Computed values

Crystal & Space group & System & Method & Remark & Result \\
\hline
LiTlNd$_2$Mo$_4$O$_{16}$ & C2/c & nitrogen atom occupying an oxygen lattice site (NO), site 8f at 0.15 0.17 0.04, in the growth that favours it most & r2SCAN with HSE06 band edges & - & charge-state +3 formation energy (E$_F$ at the VB maximum) 1.10 eV; charge-state +2 formation energy (E$_F$ at the VB maximum) 1.50 eV; charge-state +1 formation energy (E$_F$ at the VB maximum) 2.12 eV; charge-state 0 formation energy (E$_F$ at the VB maximum) 2.89 eV; charge-state -1 formation energy (E$_F$ at the VB maximum) 4.19 eV \\
ordered AgGaSe$_{0.5}$S$_{1.5}$ & C2 & vacancy on the gallium sublattice (VGa), in the growth that favours it most & r2SCAN with HSE06 band edges & further charges may be stable & charge-state -3 formation energy (E$_F$ at the VB maximum) 5.91 eV \\
ordered In$_{0.5}$Ga$_{1.5}$O$_3$ & P$\bar{1}$ & magnesium atom occupying a gallium lattice site (MgGa), site 2i at 0.42 0.69 0.82, in the growth that favours it most & r2SCAN with HSE06 band edges & - & charge-state +1 formation energy (E$_F$ at the VB maximum) 1.79 eV; charge-state 0 formation energy (E$_F$ at the VB maximum) 1.80 eV; charge-state -1 formation energy (E$_F$ at the VB maximum) 3.10 eV \\
ordered Ga$_{0.875}$Al$_{0.125}$As & F$\bar{4}$3m & silicon atom occupying a gallium lattice site (SiGa), site 4a at 0 0 0, in the growth that favours it most & r2SCAN with HSE06 band edges & further charges may be stable & charge-state +1 formation energy (E$_F$ at the VB maximum) -0.37 eV; charge-state 0 formation energy (E$_F$ at the VB maximum) 1.08 eV; charge-state -1 formation energy (E$_F$ at the VB maximum) 3.28 eV \\
CaGeO$_3$ & I4$_1$/a & nitrogen atom occupying an oxygen lattice site (NO), site 16f at 0.14 0.47 0.56, in the growth that favours it most & r2SCAN with HSE06 band edges & further charges may be stable & charge-state 0 formation energy (E$_F$ at the VB maximum) 2.93 eV; charge-state -1 formation energy (E$_F$ at the VB maximum) 5.18 eV \\
Te2O5 & P21 & Cl on O's site, site 2a at 0.12 0.35 0.49, in equilibrium with the phases into which the crystal would decompose & r2SCAN with HSE06 band edges & - & charge-state +1 formation energy (E$_F$ at the VB maximum) -0.22 eV; charge-state -1 formation energy (E$_F$ at the VB maximum) 4.96 eV \\
rubidium yttrium scandium telluride (Rb$_2$YScTe$_4$) & P2/m & neodymium atom occupying an yttrium lattice site (NdY), in the growth that favours it most & r2SCAN+rVV10 with HSE06 band edges & - & charge-state 0 formation energy (E$_F$ at the VB maximum) 0.17 eV \\
Hg3CdS4 & I-42m & S vacancy, in the growth that favours it most & r2SCAN+rVV10 with HSE06 band edges & further charges may be stable & charge-state +2 formation energy (E$_F$ at the VB maximum) -0.31 eV; charge-state 0 formation energy (E$_F$ at the VB maximum) 1.12 eV \\